DFT (r2SCAN) predicts that orthorhombic potassium silver carbonate (Ibca, orthorhombic) has an ion-clamped dielectric constant of 3.27, an ionic dielectric constant ε<sub>ion</sub> of 2.88, a refr. index of 1.81, a n<sub>max</sub> − n<sub>min</sub> of 0.048, a reflectance in the transparent region below the gap of 0.083 and an electronic dipole polarizability of 8.84 Å³ per formula unit.